Computed values

crystal  symmetry  functional  remark  enthalpy of formation [eV per atom]
BiSe4Tl2Y  P2/m  LAK  -  -1.04
VH  Cccm  r²SCAN+rVV10  -  -0.25
TiNbMo4  P-3m1  PET-OMat-S (machine-learned potential)  -  -0.09
AlC4Hf2Ti  Pmmm  DFT-PBEsol  -  -0.48
Hg4SSe2Te  R3m  optB88-vdW  doubtful: it includes the strain energy of another functional's geometry  -0.10
AsS3ScSe  P1  DFT-r2SCAN  -  -0.79
Ag2CdSSiTe3  Cm  DFT-r2SCAN  -  -0.29
ordered GaAs0.4Sb0.6  R3m  AM05  doubtful: it includes the strain energy of another functional's geometry  -0.18
Al3As2BN2  P3m1  DFT-r2SCAN  -  -0.05
La6MoO12  R-3  DFT-HSE06  -  -3.27
GaIn2Zr  I4/mmm  DFT-HSE06  -  -0.41
CdPbSeSn2Te3  Pmmm  DFT-PBEsol  -  -0.33
MgZn7O8  P3m1  SevenNet-l3i5 (machine-learned potential)  -  -1.59
PbSe4Sn3  Cmmm  DFT (LDA)  -  -0.48
Ge3Mg4SiSr4  Pm  DFT (LDA)  -  -0.57
Ag2GeHgSSe2Te  P1  SG4  -  -0.12
AuCl2Cs3  I4/mmm  N12  -  -1.32
MgTi2Pt2  Immm  revTPSS  -  -0.59
MgZn2Zr  Amm2  DFT-PBEsol  -  -0.16
Au3Pd2  I4/mmm  r²SCAN+SOC  doubtful: it includes the strain energy of another functional's geometry  -0.10
Zr6NiInGa  P-6  DFT-HSE06  -  -0.38
AgCuLa2Mg2P4  Cm  DFT (LDA)  doubtful: it includes the strain energy of another functional's geometry  -0.91
cesium sodium indium chloride  Fm-3m  r²SCAN+D3(BJ)  -  -2.04
ZrV5Ga2N2  Amm2  DFT-PBEsol  -  -0.80
Zr4Ta4ZnAu3  I4mm  DFT-PBEsol  -  -0.28
BaCuGa2  R-3m  PET-OMat-S (machine-learned potential)  -  -0.30
ordered Si2.5Ge0.5C2  I-4m2  DFT-r2SCAN  -  -0.04
NZr2  Pnnm  DFT-PBEsol  -  -1.38
Zr4CN  I-4m2  DFT-PBEsol  -  -1.01
Hf4S3Se2Te3  P3m1  SCAN  doubtful: it includes the strain energy of another functional's geometry  -1.15
TiPtAl  P63/mmc  MS0  -  -1.04
CdGaLiTe3  Cm  MACE-MPA-0 (machine-learned potential)  -  -0.59